{"compound": "Cu2Ta4O11", "space_group": "C2/c", "method": "r2SCAN+U, harmonic", "lowest optical phonon at Γ (negative if imaginary) by r2SCAN+U [cm⁻¹]": 26, "highest phonon at Γ without the LO shift by r2SCAN+U [cm⁻¹]": 913, "lowest phonon among the waves that double the cell (negative if imaginary) by r2SCAN+U [cm⁻¹]": 31, "most imaginary phonon (negative, or 0 if there is none) by r2SCAN+U [cm⁻¹]": 0, "top of the phonon spectrum by r2SCAN+U [cm⁻¹]": 913, "mean phonon frequency by r2SCAN+U [cm⁻¹]": 357}
{"compound": "pyrite-type ZnO2", "method": "r2SCANh", "volume [Å³/atom]": 9.6}
{"compound": "Pd4Pt16As5Se11", "space_group": "P1", "method": "r2SCAN meta-GGA", "density [g/cm³]": 11.85, "cohesive energy [eV/atom]": 4.51}
{"compound": "NiPd3O4", "space_group": "Pnnm", "system": "temperature: 300", "method": "HSE06 hybrid DFT", "remark": "without scattering by spins", "lattice thermal conductivity in its best direction at 300 K by the Boltzmann equation in HSE06 [W/(m K)]": 59.81, "mean lattice thermal conductivity with one isotope of each element at 300 K by the Boltzmann equation in HSE06 [W/(m K)]": 58.34, "lattice thermal conductivity along a at 300 K by the Boltzmann equation in HSE06 [W/(m K)]": 49.65, "lattice thermal conductivity along b at 300 K by the Boltzmann equation in HSE06 [W/(m K)]": 51.25, "lattice thermal conductivity along c at 300 K by the Boltzmann equation in HSE06 [W/(m K)]": 59.81}
{"compound": "Na2PdH4", "space_group": "I4/mmm", "method": "G₀W₀@r2SCAN", "least direct gap by G0W0 from r2SCAN [eV]": 4.34, "excess of the least direct gap over the band gap by G0W0 from r2SCAN [eV]": 0.00}
{"compound": "Ti3Ge (2 2 1) surface", "space_group": "Cmcm", "method": "r2SCAN meta-GGA", "work function [eV]": 4.01}
{"compound": "ScHf3Ni2", "space_group": "Fd-3m", "method": "r2SCAN meta-GGA", "energy of formation [eV/atom]": -0.28}
{"compound": "MgNiO2", "space_group": "R-3m", "system": "temperature: 300, grain: 20", "method": "Boltzmann equation in r2SCAN+U", "mean width of the phonons, as a share of their frequency, at 300 K by the Boltzmann equation in r2SCAN+U [%]": 1.08, "share of the lattice thermal conductivity that is tunnelling between modes at 300 K by the Boltzmann equation in r2SCAN+U [%]": 1.04}
{"compound": "FeGa3As4", "space_group": "P-4m2", "method": "r2SCAN meta-GGA", "density [g/cm³]": 5.23, "energy above competing phases [meV/atom]": 85, "cohesive energy [eV/atom]": 3.36}
{"compound": "Tl2CoMnO6", "space_group": "P21/c", "method": "r2SCAN+U", "density-of-states mass of the electrons [mₑ]": 0.20, "density-of-states mass of the holes [mₑ]": 1.21, "electrons' least distance to the next band, among the states near their edge [eV]": 0.92, "electron mass in the lightest direction [mₑ]": 0.29, "electron mass in the heaviest direction [mₑ]": 0.32, "distance from the electrons' edge to the other spin's [eV]": 0.06}
{"compound": "La3Cu3Bi4", "space_group": "I-43d", "method": "HSE06 hybrid DFT", "energy of formation [eV/atom]": -0.83}
{"compound": "AuScO2", "space_group": "R-3m", "method": "r2SCAN, at 300 K with vibrations", "volume at 300 K with vibrations by r2SCAN [Å³ per atom]": 13.92}
{"compound": "Sr2PH", "space_group": "P2_1/c", "method": "a fit to the RPA's screening (on r2SCAN's bands)", "inverse range of the screening [Å⁻¹]": 1.19}
{"compound": "SiTe", "space_group": "P2_13", "method": "HSE06 hybrid DFT", "theoretical band gap [eV]": 0.46, "experimental value": "SiTe (amorphous): optical gap 1.24 eV (mobility edge to mobility edge transition, pump-probe reflectivity)"}
{"compound": "InGaTe5", "space_group": "I-4", "system": "temperature: 600, bands: hse06, carriers: electrons, doping: 19", "method": "r2SCAN's bands fitted to HSE06's (with spin-orbit coupling)", "band gap of the bands used, in HSE06 with spin-orbit coupling [eV]": 1.45}
{"compound": "BaSr4O5", "space_group": "C2/m", "method": "r2SCAN meta-GGA", "energy of formation [eV/atom]": -2.92}
{"compound": "SiC", "space_group": "Pbca", "method": "G₀W₀@r2SCAN", "complexity factor of the holes by G0W0": 1.1, "hole mass by G0W0, in the lightest direction [mₑ]": 0.47, "hole mass by G0W0, in the heaviest direction [mₑ]": 1.44, "assured complexity factor of the holes by G0W0": 1.1, "assured density-of-states mass of the holes by G0W0 [mₑ]": 0.90}
{"compound": "Na3Li3Lu4O9", "space_group": "R3m", "method": "HSE06 hybrid DFT", "theoretical band gap [eV]": 3.02}
{"compound": "Rb9In4As7", "space_group": "P-1", "method": "r2SCAN meta-GGA", "shear modulus [GPa]": 9, "Young's modulus [GPa]": 23}
{"compound": "BiTeSe3", "space_group": "P21/m", "system": "(111) surface", "method": "r2SCAN+rVV10", "remark": "perhaps lowered by a distortion", "surface energy [J/m2]": 0.19}
{"compound": "SrTmInO4", "space_group": "Pmc2_1", "method": "r2SCAN meta-GGA", "Fröhlich coupling α of the electrons": 1.64, "binding of the electrons' large polaron [meV]": 107.8, "mass of the electrons' large polaron [mₑ]": 0.491, "mean energy of the longitudinal polar phonons [meV]": 64, "electronic permittivity behind the polarons": 3.98, "static permittivity behind the polarons": 15.1}
{"compound": "LuBiCl6", "space_group": "R3", "method": "r2SCAN meta-GGA", "bulk modulus [GPa]": 9}
{"compound": "Heusler Ru2TaAl", "system": "gap: HSE06", "method": "an index that was given by hand", "remark": "with an index that was given by hand", "mask's difference in best focus between two pitches [nm]": 5.3, "thickness for an optical density of 3 at 193 nm [nm]": 52, "contrast of the mask's dense lines [%]": 97.1, "film's refractive index n at 193 nm": 2.20, "film's extinction coefficient k at 193 nm": 2.00}
{"compound": "Si2Te3", "space_group": "C2/m", "system": "temperature: 300", "method": "derived from AMSET without the carriers' screening of phonons (r2SCAN's bands fitted to HSE06's, with spin-orbit coupling), and from the phonons' Boltzmann equation (r2SCAN+rVV10)", "peak figure of merit with electrons at 900 K for the lattice scaled from 300 K": 2.92}
{"compound": "BaGeSi", "space_group": "I41md", "method": "r2SCAN meta-GGA", "density [g/cm³]": 4.88, "energy above competing phases [meV/atom]": 70, "cohesive energy [eV/atom]": 4.00, "states at Fermi level [per eV per atom]": 0.33}
{"compound": "BaAg2", "space_group": "P6/mmm", "system": "(10-11) surface", "method": "r2SCAN meta-GGA", "work function [eV]": 2.76}
{"compound": "CsBaSb", "space_group": "Pnma", "method": "r2SCAN meta-GGA", "volume [Å³/atom]": 48.6}
{"compound": "Cd2TeS", "space_group": "P-4m2", "method": "HSE06 with spin-orbit coupling where it matters, averaged at 300 K, over all directions", "mean hole mass in HSE06 [mₑ]": 0.40}
{"compound": "Li3PtGe2", "space_group": "P-3m1", "method": "r2SCAN meta-GGA", "density [g/cm³]": 7.15, "cohesive energy [eV/atom]": 3.53, "states at Fermi level [per eV per atom]": 0.177}
{"compound": "MgAlSbTe", "space_group": "Pmn2_1", "system": "wavelength: 355, thickness: 2000, diameter: 80, bias: 5, gap: HSE06, bands: semilocal, shift: 0.83", "method": "a photodiode's simulation (drift-diffusion from r2SCAN+rVV10 and HSE06, with an input set by hand)", "remark": "with an input set by hand", "photodiode bandwidth [GHz]": 8.59, "quantum efficiency at 355 nm [%]": 88, "bandwidth-efficiency product [GHz]": 7.53, "saturation current density [A/cm²]": 887.3}
{"compound": "Li5Ir4F", "space_group": "R-3m", "method": "r2SCAN+rVV10", "spin polarisation of the current, negative for the minority spin [%]": 0.00, "root-mean-square Fermi velocity [10⁵ m/s]": 6.78, "lowest plasma frequency of any direction [eV]": 0.04, "resistivity times mean free path [10⁻¹⁶ Ω m²]": 9.1, "resistivity times mean free path, along the best axis [10⁻¹⁶ Ω m²]": 6.0, "highest plasma frequency of any direction [eV]": 8.32}
{"compound": "ZnBe26O27", "space_group": "F-43m", "method": "r2SCAN meta-GGA", "net moment [μB/atom]": 0.00}